{"compound": "MgAuIn", "space_group": "F-43m", "method": "PET-OMat-S (machine-learned potential)", "remark": "without LO-TO splitting", "highest phonon wavenumber at q = 0 (without LO–TO splitting) [cm-1]": 169}
{"compound": "YPt3P", "space_group": "P4mm", "system": "under biaxial strain of -3% in the (001) plane, other dimensions fixed", "method": "DFT (r2SCAN)", "remark": "without LO-TO splitting", "highest phonon wavenumber at q = 0 (without LO–TO splitting) [cm-1]": 484}
{"compound": "Li3Ga", "space_group": "Fm-3m", "system": "under biaxial strain of -3.6% in the (110) plane, other dimensions fixed", "method": "DFT (r2SCAN)", "remark": "without LO-TO splitting", "highest phonon wavenumber at q = 0 (without LO–TO splitting) [cm-1]": 437}
{"compound": "LuCN2F", "space_group": "Cmcm", "method": "DFT (PBEsol)", "remark": "without LO-TO splitting", "highest phonon wavenumber at q = 0 (without LO–TO splitting) [cm-1]": 2105}
{"compound": "post-perovskite CaSnO3", "method": "DFT (r2SCAN)", "remark": "without LO-TO splitting", "highest phonon wavenumber at q = 0 (without LO–TO splitting) [cm-1]": 695}
{"compound": "Cs2InBiI6", "space_group": "R-3", "method": "DFT (PBEsol)", "remark": "without LO-TO splitting", "highest phonon wavenumber at q = 0 (without LO–TO splitting) [cm-1]": 111}
{"compound": "ordered Ga0.625Al0.375Sb0.5As0.5", "space_group": "Amm2", "system": "ε_[100] = -3%, uniaxial", "method": "PET-OMat-S (machine-learned potential)", "remark": "without LO-TO splitting", "highest phonon wavenumber at q = 0 (without LO–TO splitting) [cm-1]": 340}
{"compound": "ScTiMn4", "space_group": "F-43m", "method": "PET-OMat-S (machine-learned potential)", "remark": "without LO-TO splitting", "highest phonon wavenumber at q = 0 (without LO–TO splitting) [cm-1]": 346}
{"compound": "Sn2TiS6", "space_group": "C2/m", "method": "rev-vdW-DF2", "remark": "without LO-TO splitting", "highest phonon wavenumber at q = 0 (without LO–TO splitting) [cm-1]": 336}
{"compound": "CaHOF", "space_group": "R3m", "system": "under biaxial strain of +1.6% in the (0001) plane", "method": "SevenNet-l3i5 (machine-learned potential)", "remark": "without LO-TO splitting", "highest phonon wavenumber at q = 0 (without LO–TO splitting) [cm-1]": 3505}
{"compound": "Ag3TaSe2Te2", "space_group": "Cmm2", "method": "DFT (PBEsol)", "remark": "without LO-TO splitting", "highest phonon wavenumber at q = 0 (without LO–TO splitting) [cm-1]": 252}
{"compound": "NaSr2TlCl6", "space_group": "R3", "method": "PET-OMAD-S (machine-learned potential)", "remark": "without LO-TO splitting", "highest phonon wavenumber at q = 0 (without LO–TO splitting) [cm-1]": 225}
{"compound": "L12 FePt3", "space_group": "Pm-3m", "system": "-1.6% biaxial strain in the (001) plane", "method": "MEAM (force field)", "remark": "not the ground state; without LO-TO splitting", "highest phonon wavenumber at q = 0 (without LO–TO splitting) [cm-1]": 222}
{"compound": "CsScSe2", "space_group": "R-3m", "method": "PET-OMAD-S (machine-learned potential)", "remark": "without LO-TO splitting", "highest phonon wavenumber at q = 0 (without LO–TO splitting) [cm-1]": 269}
{"compound": "kesterite Cu2ZnGeS4", "space_group": "I-4", "system": "under biaxial strain of +3% in the (110) plane", "method": "DFT (PBEsol)", "remark": "without LO-TO splitting", "highest phonon wavenumber at q = 0 (without LO–TO splitting) [cm-1]": 347}
{"compound": "Sc2GaP", "space_group": "Cmcm", "method": "DFT (PBEsol)", "remark": "without LO-TO splitting", "highest phonon wavenumber at q = 0 (without LO–TO splitting) [cm-1]": 376}
{"compound": "TeSnO4", "space_group": "P213", "method": "DFT (r2SCAN)", "remark": "without LO-TO splitting", "highest phonon wavenumber at q = 0 (without LO–TO splitting) [cm-1]": 787}
{"compound": "Cu2ZnPbS4", "space_group": "I-42m", "method": "SevenNet-0 (machine-learned potential)", "remark": "without LO-TO splitting", "highest phonon wavenumber at q = 0 (without LO–TO splitting) [cm-1]": 268}
{"compound": "KAlH2", "space_group": "Cmcm", "method": "PET-OMat-S (machine-learned potential)", "remark": "without LO-TO splitting", "highest phonon wavenumber at q = 0 (without LO–TO splitting) [cm-1]": 1584}
{"compound": "NiCuBi2", "space_group": "P-3m1", "method": "DFT-LDA", "remark": "without LO-TO splitting", "highest phonon wavenumber at q = 0 (without LO–TO splitting) [cm-1]": 205}
{"compound": "YCuOSe", "space_group": "P4/nmm", "system": "at a pressure of 10 GPa", "method": "DFT-LDA", "remark": "without LO-TO splitting", "highest phonon wavenumber at q = 0 (without LO–TO splitting) [cm-1]": 578}
{"compound": "ZnCd2Al2S6", "space_group": "P1", "system": "on the lattice of ZnCd2Al2Se6", "method": "DFT (r2SCAN)", "remark": "without LO-TO splitting", "highest phonon wavenumber at q = 0 (without LO–TO splitting) [cm-1]": 396}
{"compound": "Zr3Ga5", "space_group": "Pmmm", "system": "in the Ti3Ga5 lattice", "method": "PET-MAD-S 1.6 (machine-learned potential)", "remark": "without LO-TO splitting", "highest phonon wavenumber at q = 0 (without LO–TO splitting) [cm-1]": 311}
{"compound": "Sr4SnS5", "space_group": "I4/mmm", "method": "PET-OMAD-S (machine-learned potential)", "remark": "without LO-TO splitting", "highest phonon wavenumber at q = 0 (without LO–TO splitting) [cm-1]": 266}
{"compound": "stannite ZnAg2SnTe4", "method": "DFT (r2SCAN)", "remark": "without LO-TO splitting", "highest phonon wavenumber at q = 0 (without LO–TO splitting) [cm-1]": 187}
{"compound": "VSb2", "space_group": "I4/mcm", "system": "under biaxial strain of -2% in the (110) plane", "method": "HISS", "remark": "without LO-TO splitting", "highest phonon wavenumber at q = 0 (without LO–TO splitting) [cm-1]": 293}
{"compound": "Ti3IrAgIn3", "space_group": "P-6", "method": "PET-MAD-S 1.6 (machine-learned potential)", "remark": "without LO-TO splitting", "highest phonon wavenumber at q = 0 (without LO–TO splitting) [cm-1]": 266}
{"compound": "ordered InP0.2Sb0.8", "space_group": "R3m", "system": "under biaxial strain of +3% in the (0001) plane", "method": "DFT (PBEsol)", "remark": "without LO-TO splitting", "highest phonon wavenumber at q = 0 (without LO–TO splitting) [cm-1]": 283}
{"compound": "Ga3Al2AsBi4", "space_group": "Imm2", "system": "in the Ga3Al2AsSb4 lattice", "method": "DFT (PBEsol)", "remark": "without LO-TO splitting", "highest phonon wavenumber at q = 0 (without LO–TO splitting) [cm-1]": 334}
{"compound": "ordered Mg0.5Cd0.5Mn2Te3", "space_group": "P3m1", "method": "DFT (PBEsol)", "remark": "not the ground state; without LO-TO splitting", "highest phonon wavenumber at q = 0 (without LO–TO splitting) [cm-1]": 264}
{"compound": "NiIn2", "space_group": "P4/mmm", "method": "BEEF-vdW", "remark": "without LO-TO splitting", "highest phonon wavenumber at q = 0 (without LO–TO splitting) [cm-1]": 193}
{"compound": "Ti3C", "space_group": "R-3c", "system": "on the lattice of Ti3O", "method": "DFT (PBEsol)", "remark": "without LO-TO splitting", "highest phonon wavenumber at q = 0 (without LO–TO splitting) [cm-1]": 676}